The (010) face of güggenite (Cu2MgO3) (19.0 Å film) was studied in DFT (PBE), where its γ_surf equals 1.18 J m⁻².

Within DFT-LDA, an AgCo(11-20) slab [P-6m2] (5.3 Å film) is found to have a γ_surf of 1.51 J m⁻².

an AsGa3P2(11-20) slab [P3m1] (3.9 Å film) was studied in MACE-MPA-0 (machine-learned potential), where its γ_surf equals 0.61 J m⁻².

Within MACE-MPA-0 (machine-learned potential), a CoNiPdSi6(100) slab [Imm2] (5.7 Å film) is found to have a γ_surf of 1.22 J m⁻².

Within DFT-LDA, a CsCl-type MgSc(110) slab (15.1 Å film) (remark: doubtful: it includes the strain energy of another functional's geometry) is found to have a γ_surf of 1.17 J m⁻².

Within DFT (PBEsol), an AuNiSn8(010) slab [C222] (11.4 Å film) (remark: doubtful: it includes the strain energy of another functional's geometry) is found to have a γ_surf of 0.55 J m⁻².

Within MACE-MPA-0 (machine-learned potential), a CuO2Sr(001) slab [Cmcm] (8.0 Å film) is found to have a γ_surf of 0.77 J m⁻².

Within DFT (PBE), a hcp Ni(0001) slab (18.4 Å film) is found to have a γ_surf of 1.84 J m⁻². Experiment gives Ni (Fm-3m) a mean surface energy of 2.28 J/m² (solid-vapor surface).